Crystal; Space group; System; Method; Surface energy γ relative to the bulk crystal and gas-phase H2 [J/m²]
4H-germanium; #194; (0001) slab, 19.7-Å-thick slab passivated with hydrogen; MACE-MPA-0 (machine-learned potential); 0.295
ordered Si0.5Ge0.5; #51; (100) slab, 3.9-Å-thick slab passivated with hydrogen; GGA-PBEsol; 0.252